Simulation summary

At the r²SCAN level, NiTi6N3 (P21/m) shows a plasma frequency of 2.27 eV, a rms Fermi velocity of 2.16 ×10⁵ m/s, a resistivity times mean free path of 22.4 ×10⁻¹⁶ Ω m², a lowest plasma frequency of 1.53 eV, a highest plasma frequency of 2.95 eV and a resistivity times mean free path along best axis of 13.7 ×10⁻¹⁶ Ω m².

At the r²SCAN+rVV10 level, Sr2PdP (P21/m) shows a plasma frequency of 2.03 eV, a rms Fermi velocity of 2.62 ×10⁵ m/s, a resistivity times mean free path of 33.5 ×10⁻¹⁶ Ω m², a lowest plasma frequency of 1.19 eV, a highest plasma frequency of 2.70 eV and a resistivity times mean free path along best axis of 20.8 ×10⁻¹⁶ Ω m².

At the r²SCAN level, La2Ga (Pnma) shows a plasma frequency of 2.08 eV, a rms Fermi velocity of 2.87 ×10⁵ m/s, a resistivity times mean free path of 34.8 ×10⁻¹⁶ Ω m², a lowest plasma frequency of 1.64 eV, a highest plasma frequency of 2.46 eV and a resistivity times mean free path along best axis of 26.4 ×10⁻¹⁶ Ω m².

According to r²SCAN, Y2CoIrSi4 (Amm2) has a plasma frequency of 4.67 eV, a rms Fermi velocity of 5.95 ×10⁵ m/s, a resistivity times mean free path of 13.9 ×10⁻¹⁶ Ω m², a lowest plasma frequency of 2.54 eV, a highest plasma frequency of 5.84 eV and a resistivity times mean free path along best axis of 9.09 ×10⁻¹⁶ Ω m².

At the r²SCAN level, Pu2RuPt3Si4 (P-4m2) shows a plasma frequency of 2.15 eV, a rms Fermi velocity of 2.44 ×10⁵ m/s, a resistivity times mean free path of 29.3 ×10⁻¹⁶ Ω m², a lowest plasma frequency of 1.27 eV, a highest plasma frequency of 2.48 eV and a resistivity times mean free path along best axis of 22.9 ×10⁻¹⁶ Ω m².

At the r²SCAN level, BaCaPdAg (R3m) shows a plasma frequency of 3.42 eV, a rms Fermi velocity of 5.53 ×10⁵ m/s, a resistivity times mean free path of 23.9 ×10⁻¹⁶ Ω m², a lowest plasma frequency of 3.20 eV, a highest plasma frequency of 3.52 eV and a resistivity times mean free path along best axis of 23.0 ×10⁻¹⁶ Ω m².

At the r²SCAN level, MnNi4Sb (C2/m) shows a plasma frequency of 3.17 eV, a rms Fermi velocity of 3.18 ×10⁵ m/s, a resistivity times mean free path of 16.8 ×10⁻¹⁶ Ω m², a lowest plasma frequency of 2.45 eV, a highest plasma frequency of 3.79 eV and a resistivity times mean free path along best axis of 11.8 ×10⁻¹⁶ Ω m².

At the r²SCAN level, Mg3Au4Ga4 (Immm) shows a plasma frequency of 5.89 eV, a rms Fermi velocity of 8.79 ×10⁵ m/s, a resistivity times mean free path of 13.7 ×10⁻¹⁶ Ω m², a lowest plasma frequency of 5.12 eV, a highest plasma frequency of 6.29 eV and a resistivity times mean free path along best axis of 12.6 ×10⁻¹⁶ Ω m².